Calculated properties

compound & functional & O-H distance in the transition state (breaking bond) [Å] & H-Br distance in the transition state (forming bond) [Å] & magnitude of the transition state's imaginary frequency (rigid slab) [cm-1] & net Bader charge on the adsorbate in the transition state [e] & zero-point correction to the forward barrier [eV] \\
\hline
CH$_{3}$OH + Br → CH$_{3}$O + HBr reaction with all species adsorbed on Mo(110) & rev-vdW-DF2 & 2.17 & 1.50 & 205 & -0.70 & -0.17 \\